{"compound": "Cl6 Cs4 Sn1", "space_group": "No. 167", "method": "r²SCAN+rVV10", "density [g cm⁻³]": 3.56, "formation energy with respect to competing phases [meV per atom]": 10, "E_coh per atom [eV per atom]": 3.36}
{"compound": "H6 Li2 Pt1", "space_group": "No. 225", "method": "r²SCAN", "density [g cm⁻³]": 4.77, "formation energy with respect to competing phases [meV per atom]": -44, "E_coh per atom [eV per atom]": 2.96}
{"compound": "F8 Lu1 Na1 Pd2", "space_group": "No. 97", "method": "r²SCAN+rVV10", "density [g cm⁻³]": 6.14, "formation energy with respect to competing phases [meV per atom]": 38, "E_coh per atom [eV per atom]": 4.48}
{"compound": "L12 CrPt3", "space_group": "Pm-3m", "method": "GGA-PBE", "density [g cm⁻³]": 17.65, "formation energy with respect to competing phases [meV per atom]": -35, "E_coh per atom [eV per atom]": 5.43, "density of states at the Fermi level [per eV per atom]": 1.37}
{"compound": "KAuF4", "space_group": "I4/mcm", "method": "r²SCAN", "density [g cm⁻³]": 5.07, "formation energy with respect to competing phases [meV per atom]": -109, "E_coh per atom [eV per atom]": 3.26, "lab value": "density 5.07 g/cm³ (KBrF4 type, powder, X-ray density)"}
{"compound": "Al17 Mo4 S32", "space_group": "No. 160", "method": "r²SCAN", "density [g cm⁻³]": 3.21, "formation energy with respect to competing phases [meV per atom]": 9, "E_coh per atom [eV per atom]": 4.53}
{"compound": "KIO4", "space_group": "I41/a", "method": "r²SCAN+rVV10", "density [g cm⁻³]": 3.84, "formation energy with respect to competing phases [meV per atom]": 79, "E_coh per atom [eV per atom]": 3.10, "lab value": "density 3.618 g/cm³ (tetragonal, 288 K)"}
{"compound": "orthorhombic KNbO3", "method": "GGA-PBE", "density [g cm⁻³]": 4.44, "E_coh per atom [eV per atom]": 5.97, "lab value": "density 4.64 g/cm³ (rhombic)"}